Computed values

Calculations on a shorted metal-ferroelectric-metal structure of Pca2_1 Hf0.5Zr0.5O2(001) with W(110) as top and bottom electrodes (t = 8 cation planes, ordered alloy, bcc W lattice-matched to the film by strain, abrupt single-domain model, P counted from cubic fluorite and pointing bottom to top, interstitial H between planes 3 and 4 (cation planes, from the bottom), one per 79 Å² of interface, uncharged cell) with r2SCAN+rVV10 (remark: not checked against measurements) yield a dNN(H–O) for the added H, after relaxation of 0.97 Å and a dNN(H–Hf) for the added H, after relaxation of 2.40 Å.